Task: estimate the r2SCAN+rVV10, for the best-conducting or the mean polarisation result for In2CuSe4 in I-4, No. 82.
Answer: lowest plasmon energy ħω_p (highest-conductivity or averaged polarization) 1.24 eV

Task: estimate the r2SCAN, for the best-conducting or the mean polarisation result for CrB-type calcium monosilicide.
Answer: lowest plasmon energy ħω_p (highest-conductivity or averaged polarization) 13.04 eV

Task: estimate the r2SCAN, for the best-conducting or the mean polarisation result for BaAlSi3 in I4mm (remark: above a zero of ε1 at 2.06 eV that is too damped to count).
Answer: lowest plasmon energy ħω_p (highest-conductivity or averaged polarization) 13.02 eV

Q: What does r2SCAN, for the best-conducting or the mean polarisation give for Zr2SbP in P63/mmc, No. 194?
A: The lowest plasmon energy ħω_p (highest-conductivity or averaged polarization) is 18.01 eV.

Task: estimate the r2SCAN, for the best-conducting or the mean polarisation result for Nb3B2 in P4/mbm, No. 127.
Answer: lowest plasmon energy ħω_p (highest-conductivity or averaged polarization) 22.46 eV

Q: What does r2SCAN, for the best-conducting or the mean polarisation give for Bi2Rb2O5 in Pbam, No. 55 (remark: above a zero of ε1 at 2.07 eV that is too damped to count)?
A: The lowest plasmon energy ħω_p (highest-conductivity or averaged polarization) is 19.74 eV.

Task: estimate the r2SCAN, for the best-conducting or the mean polarisation result for Al5PdMg3 in P-62m, No. 189.
Answer: lowest plasmon energy ħω_p (highest-conductivity or averaged polarization) 14.70 eV

Task: estimate the r2SCAN, for the best-conducting or the mean polarisation result for Ir3O8 in P2/m, No. 10.
Answer: lowest plasmon energy ħω_p (highest-conductivity or averaged polarization) 10.91 eV

Q: What does r2SCAN, for the best-conducting or the mean polarisation give for HfZrSe3 in C2/m?
A: The lowest plasmon energy ħω_p (highest-conductivity or averaged polarization) is 19.79 eV.

Q: What does r2SCAN, for the best-conducting or the mean polarisation give for Rh2Nb3Li19Te5 in P4mm, No. 99 (wavelength: 633, thickness: 10) (remark: above a zero of ε1 at 1.98 eV that is too damped to count)?
A: The lowest plasmon energy ħω_p (highest-conductivity or averaged polarization) is 12.34 eV.

Q: What does r2SCAN, for the best-conducting or the mean polarisation give for GaMgLi2 in F-43m, No. 216?
A: The lowest plasmon energy ħω_p (highest-conductivity or averaged polarization) is 1.82 eV.

Q: What does PBEsol, for the best-conducting or the mean polarisation give for BaPdAl in P4/nmm (wavelength: 633, thickness: 10)?
A: The lowest plasmon energy ħω_p (highest-conductivity or averaged polarization) is 9.67 eV.

Q: What does PBEsol, for the best-conducting or the mean polarisation give for Hf4CN3 in I4/mmm, No. 139 (wavelength: 800, thickness: 10)?
A: The lowest plasmon energy ħω_p (highest-conductivity or averaged polarization) is 2.75 eV.

Task: estimate the r2SCAN+rVV10, for the best-conducting or the mean polarisation result for Bi4PtPd in P4/mmm, No. 123.
Answer: lowest plasmon energy ħω_p (highest-conductivity or averaged polarization) 14.40 eV

Task: estimate the r2SCAN, for the best-conducting or the mean polarisation result for AgMg3 in Fm-3m, No. 225.
Answer: lowest plasmon energy ħω_p (highest-conductivity or averaged polarization) 11.17 eV

Q: What does r2SCAN+rVV10, for the best-conducting or the mean polarisation give for BiAcTe4 in P4/nmm, No. 129?
A: The lowest plasmon energy ħω_p (highest-conductivity or averaged polarization) is 15.47 eV.

Task: estimate the r2SCAN, for the best-conducting or the mean polarisation result for Ti5Ba4P2O9 in P4/mmm, No. 123 (remark: above a zero of ε1 at 1.38 eV that is too damped to count).
Answer: lowest plasmon energy ħω_p (highest-conductivity or averaged polarization) 12.55 eV

Task: estimate the r2SCAN, for the best-conducting or the mean polarisation result for Pt2MgSc in Fm-3m, No. 225 (remark: above a zero of ε1 at 2.88 eV that is too damped to count).
Answer: lowest plasmon energy ħω_p (highest-conductivity or averaged polarization) 11.66 eV

Q: What does PBE, for the best-conducting or the mean polarisation give for Ba2Zn3Se in R-3m (wavelength: 633, thickness: 10)?
A: The lowest plasmon energy ħω_p (highest-conductivity or averaged polarization) is 9.03 eV.

Q: What does PBE, for the best-conducting or the mean polarisation give for B2 PtSc (wavelength: 633, thickness: 10)?
A: The lowest plasmon energy ħω_p (highest-conductivity or averaged polarization) is 2.42 eV.

Task: estimate the r2SCAN+rVV10, for the best-conducting or the mean polarisation result for AlZnLi2 in F-43m, No. 216.
Answer: lowest plasmon energy ħω_p (highest-conductivity or averaged polarization) 2.08 eV

Task: estimate the r2SCAN, for the best-conducting or the mean polarisation result for CuSeS in P213.
Answer: lowest plasmon energy ħω_p (highest-conductivity or averaged polarization) 1.74 eV

Q: What does r2SCAN, for the best-conducting or the mean polarisation give for Nb2CS2 in R-3m, No. 166 (remark: above a zero of ε1 at 0.56 eV that is too damped to count)?
A: The lowest plasmon energy ħω_p (highest-conductivity or averaged polarization) is 22.12 eV.

Q: What does r2SCAN, for the best-conducting or the mean polarisation give for SnPd2Mg in Fm-3m, No. 225?
A: The lowest plasmon energy ħω_p (highest-conductivity or averaged polarization) is 2.26 eV.